DFT results

[LAK on r2SCAN geometries] low-density amorphous InGaZnO4 (5.53 g/cm³), O atom (bonded to 2 In and 1 Zn; to 3 In and 1 Zn without the defect; 3.65 Å from the defect) at interstitial H (charge +1; as a hydroxyl; nearest metals In at 2.5 Å, Zn at 2.6 Å, In at 2.6 Å, Zn at 2.7 Å and Ga at 2.9 Å) (remark: such values missed their lab check; a learned potential made the glass; includes a lasting rearrangement of the glass): ¹⁷O quadrupolar coupling constant C_Q = 5.11 MHz
[r2SCAN meta-GGA] amorphous indium gallium zinc oxide with an atomic ratio of In:Ga:Zn = 2:1:1, O atom (bonded to 2 In and 2 Zn; 2.56 Å from the defect) at interstitial H (charge -1; as H on metal; nearest metals Zn at 1.7 Å, Zn at 1.8 Å, In at 2.1 Å, In at 3.1 Å and In at 3.3 Å) (remark: such values missed their lab check; a learned potential made the glass; usually not the lowest form at this charge): ¹⁷O quadrupolar coupling constant C_Q = -3.44 MHz, η_Q = 0.31